We ran HSE06 ΔSCF on r2SCAN+rVV10 geometries on a surface O atom (bonded to 2 Hf, and to Zn of the adsorbate; 1.0 Å below the adsorbate-free surface's top heavy atom) beside the adsorbed product of the step O-H* + ZnEt2 → O-ZnEt* + C2H6 on amorphous HfO2 surface with OH at an areal density of 6.7 nm⁻² (coverage 0.84 × 10¹⁴ cm⁻²) (remark: its lab check passed, but had no case like this; one small patch, and a learned potential made the glass; the product may have lower forms) and found that its binding energy Eb of the oxygen 1s level with respect to the vacuum level of the surface without adsorbates (calibrated to one measured line) is 534.54 eV and its binding energy offset of the oxygen 1s photoemission peak from the substrate's own peak is 0.20 eV.
When a surface O atom (bonded to H and Si, and to Ni of the adsorbate; 0.4 Å below the adsorbate-free surface's top heavy atom) beside the adsorbed product of the step O-H* + Ni(iPr-amd)2 → O-Ni(iPr-amd)* + HiPr-amd (iPr-amd = N,N'-diisopropylacetamidinato) on α-cristobalite SiO2(101) with 4.9 single silanols per nm² (coverage 0.61 per nm²) is calculated with HSE06 ΔSCF on r2SCAN+rVV10 geometries (remark: its lab check passed, but had no case like this; the product may have lower forms), the binding energy Eb of the oxygen 1s level with respect to the vacuum level of the surface without adsorbates (calibrated to one measured line) is 539.23 eV and the binding energy offset of the oxygen 1s photoemission peak from the substrate's own peak is 1.28 eV.